## beta-Ga2O3 in C2/m, Rh on Ga's site, octahedral Ga site, neutral
DFT (PBEsol) results
on-site force constant of Rh along the softest direction: 31.5 eV/Å²
intermediate principal on-site spring constant k_mid of rhodium: 37.8 eV/Å²
largest eigenvalue of the on-site force-constant matrix of Rh: 39.2 eV/Å²